DFT results

## TiVB$_{4}$ (Immm)
PET-OMat-S (machine-learned potential) results
incompressibility: 268 GPa

## Ni$_{2}$SnSb (P$\bar{6}$m2)
PBEsol results
incompressibility: 132 GPa

## TaPt$_{2}$SSe$_{5}$ (P3m1)
rVV10 results
incompressibility: 46 GPa

## Lu$_{2}$TiO$_{5}$ (C2/c)
SevenNet-l3i5 (machine-learned potential) results
incompressibility: 154 GPa

## YTiPdCu (F$\bar{4}$3m)
HISS results
remark: doubtful: the cell is unstable against strain in DFT
incompressibility: 82 GPa

## Zn$_{7}$Se$_{4}$S$_{2}$Te (Cm)
Stillinger-Weber (force field) results
incompressibility: 78 GPa

## K$_{2}$NbRuO$_{6}$ (P4/mmm)
MACE-MPA-0 (machine-learned potential) results
incompressibility: 160 GPa

## BeMgSi2As4 (I-42m)
PBEsol results
incompressibility: 72 GPa

## Ca$_{2}$CoPt$_{3}$ (C2/m)
r2SCAN results
incompressibility: 127 GPa

## ScZn$_{2}$SbS$_{3}$O$_{3}$ (P1)
PBEsol results
incompressibility: 97 GPa

## In$_{4}$PBi$_{2}$Sb (P$\bar{4}$m2)
PBEsol results
incompressibility: 43 GPa

## Ti$_{3}$Ir (Cmcm)
PBEsol results
incompressibility: 177 GPa